* BaLu₂O₄ (I4₁/amd), phosphorus at the oxygen position (P_O), 1 in 16: MACE-MPA-0 (machine-learned potential) substitution energy E_sub 6.12 eV